{"compound": "Ta2O5 glass", "system": "one H2 molecule, diffusion bottleneck of a single cell, in an Ta5O5 ring, centered 1.69 Å from the closest atom of the guest-free glass, closest contact d(H–O) = 1.92 Å", "method": "r2SCAN on r2SCAN+rVV10 geometries", "remark": "not checked against measurements; a learned potential made the glass", "barrier to permeation (highest point of the easiest path through the glass, relative to the free gas) [eV]": 1.62, "barrier to diffusion (highest point of the easiest path through the glass, relative to the lowest site) [eV]": 1.44}
{"compound": "gas-phase ion-pair formation e⁻ + Ru(CO)4(NMe3) → Ru(CO)3(NMe3)⁻ + CO⁺ + e⁻", "method": "ωB97M-V//ωB97X-D3(BJ)", "remark": "not checked against measurements", "thermochemical threshold energy at 0 K [eV]": 14.77}
{"compound": "electron-impact fragmentation of SnCl3(OH) gas into the positive ion SnCl3⁺ and the negative ion OH⁻", "method": "r2SCAN-D4//ωB97X-D3(BJ)", "remark": "not checked against measurements", "thermochemical threshold energy at 0 K [eV]": 10.60}
{"compound": "amorphous SiO2 film surface with an areal OH density of 4.1/nm²", "system": "reaction Ru(acac)2(CO)2 → Ru(acac)2(CO)* + CO (Ru(acac)2(CO)2 = bis(acetylacetonato)dicarbonylruthenium) at a full inhibitor layer of acetic acid (bound by AcOH + OH* → C2H3O2* + H2O; 3.4 per nm²), 1.45 nm² surface unit cell", "method": "optB88-vdW//r2SCAN+rVV10", "remark": "not checked against measurements; one patch of a glass that a learned potential made; the separated products may be too high; the slab has a lower form", "reaction energy (from the separated reactants to the separated products) [eV]": 1.02}
{"compound": "amorphous Si3N4 with 4.3 NH2 and 4.3 NH per nm²", "system": "reaction [C6H5S]* + MoCl5 → Cl* + [C6H5S]MoCl4 at a full inhibitor layer of benzenethiol (bound by PhSH + NH2* → C6H5S* + NH3; 3.4 per nm²), 1.16 nm² cell", "method": "optB88-vdW//r2SCAN+rVV10", "remark": "not checked against measurements; from a constrained structure, not a true saddle; its edge-sharing tetrahedra may be unusually reactive; one patch of a glass that a learned potential made; the slab has a lower form", "transition-state energy (relative to the separated reactants) [eV]": 0.50, "activation barrier (from the adsorbed state) [eV]": 1.25}
{"compound": "amorphous Al2O3 film surface with an areal OH density of 7.2/nm²", "system": "GeCl4 adsorbed, 1.11 nm² surface unit cell", "method": "transition-state theory on r2SCAN+rVV10", "remark": "not checked against measurements; includes a surface proton's move; one patch of a glass that a learned potential made; the slab has a lower form", "Arrhenius activation energy of molecular desorption (250 °C) [eV]": 0.78, "log10 of the prefactor of molecular desorption in s⁻¹ (250 °C)": 17.1, "log10 of the rate constant of molecular desorption in s⁻¹ (150 °C)": 7.8, "log10 of the rate constant of molecular desorption in s⁻¹ (250 °C)": 9.6, "log10 of the rate constant of molecular desorption in s⁻¹ (350 °C)": 10.8, "log10 of the rate constant of molecular desorption in s⁻¹ (450 °C)": 11.6}
{"compound": "MgIn3", "space_group": "#221", "system": "(001) single crystal, transport along [100], fully diffuse surface scattering (p = 0)", "method": "r2SCAN + a Boltzmann size-effect model", "remark": "not checked against measurements; its bulk resistivity comes from a calculation that missed its lab check", "square-wire resistivity at 295 K (5 nm wide) [μΩ cm]": 27.5, "square-wire resistivity at 295 K (10 nm wide) [μΩ cm]": 17.5, "square-wire resistivity at 295 K (20 nm wide) [μΩ cm]": 12.5}
{"compound": "gallium arsenide", "space_group": "#216", "system": "As vacancy at the antiphase boundary on (110), after in-plane sliding from the ideal configuration, defect charge +1, with respect to the same defect in the bulk", "method": "HSE06 on r2SCAN geometries (VASP)", "remark": "not checked against measurements; the reference site may not be converged", "site energy (1.1 Å from the fault's middle, beside 1 As and 3 Ga) [eV]": -0.978, "site energy (3.0 Å from the fault's middle, beside 4 Ga) [eV]": -0.183}
{"compound": "vacancy of Se in free-standing monolayer WSSe (Janus 2H)", "method": "r2SCAN+rVV10", "remark": "not checked against measurements", "formation energy when neutral (from solid Se) [eV]": 2.58}
{"compound": "cleavage of the Ge–Si bond by aqueous HF2⁻ in the Ge(OH)2F-SiH3 cluster model of SiGe", "system": "3 additional explicit H₂O, etchant at 1 mol L⁻¹, associative reaction path", "method": "r2SCAN-D4/SMD//B3LYP-D4", "remark": "this method missed its lab check", "Gibbs energy of the reactant complex relative to the separated reactants (25 °C) [kJ/mol]": 9.6, "Gibbs energy of the first transition state relative to the separated reactants (Ge-F forms and H transfer, 25 °C) [kJ/mol]": 15.0, "Gibbs energy of the first intermediate relative to the separated reactants (adduct, 25 °C) [kJ/mol]": -2.1, "Gibbs energy of the second transition state relative to the separated reactants (Ge-F forms and H transfer, 25 °C) [kJ/mol]": 51.9, "Gibbs energy of the second intermediate relative to the separated reactants (adduct, 25 °C) [kJ/mol]": 19.5, "Gibbs energy of the third transition state relative to the separated reactants (Ge-Si breaks, 25 °C) [kJ/mol]": 142.9}
{"compound": "reaction TiCpCl2* → TiCl2* + (Cp)* on Si-terminated C54-TiSi2(111)", "method": "optB88-vdW//rev-vdW-DF2", "remark": "the same calculation in rev-vdW-DF2 missed its lab check; the saddle is mainly another motion than the bond's breaking", "activation barrier from the adsorbed reactant [eV]": 1.02}
{"compound": "reaction SiH4* + F* → SiH3* + HF* on Mo/Si-terminated tetragonal MoSi2(110)", "method": "optB88-vdW//rev-vdW-DF2", "remark": "not checked against measurements", "reaction energy (each species adsorbed separately) [eV]": 0.98}